formula & case & theory & Eckart tunneling coefficient of the highest-lying transition state at 100 °C & Eckart tunneling coefficient of the highest-lying transition state at 200 °C & Eckart tunneling coefficient of the highest-lying transition state at 300 °C & Eckart tunneling coefficient of the highest-lying transition state at 400 °C \\
\hline
the gas-phase reaction SiCl(CH3)3 + SiH(OSiH3)3 → SiH(CH3)3 + SiCl(OSiH3)3 & second reactant: a molecular model of a hydride; surface modeled: silica & ωB97M-V//ωB97X-D3(BJ) & 1 & 1 & 1 & 1 \\
the gas-phase ligand exchange Ir(Me-amd)(CO)2 + BH3 → IrH(CO)2 + BH2N(C(CH3)(NCH3))(CH3) & Me-amd: N,N'-dimethylacetamidinate & ωB97M-V//ωB97X-D3(BJ) & 1 & 1 & 1 & 1 \\